{"compound": "Mn3Ge2Sb", "space_group": "P-6m2, hexagonal", "method": "r2SCAN", "magnetization M [μB per atom]": 0.00}
{"compound": "Li2MgZnSb2", "space_group": "P-4m2, tetragonal", "method": "r2SCAN", "magnetization M [μB per atom]": 0.00}
{"compound": "CsPaF6", "space_group": "Cmme", "method": "r²SCAN+rVV10", "magnetization M [μB per atom]": 0.00}
{"compound": "CaVO2", "space_group": "R-3m, rhombohedral", "method": "r²SCAN+U", "magnetization M [μB per atom]": 0.00}